Calculations on MnGa2O4 (Fd-3m) with DFT (PBEsol) yield a volume per atom of 10.7 Å³/atom.
With PBE+D3(BJ), we obtain for TiSn3S5Se3 (No. 156) (ε_[1-100] = -2.4%, uniaxial) a volume per atom of 22.4 Å³/atom.